Simulation summary

With r²SCAN, we obtain for In4GaPAs4 in Imm2 a lattice constant a of 4.216 Å, a lattice constant b of 4.226 Å, a lattice constant c of 30.00 Å, a density of 5.342 g/cm³ and a mean distance to the nearest neighbour of 2.573 Å. With MS-B86bl, we obtain for Nb6IrAl in Pm-3 a density of states within about 0.2 eV of the Fermi level of 0.876 states/eV per atom.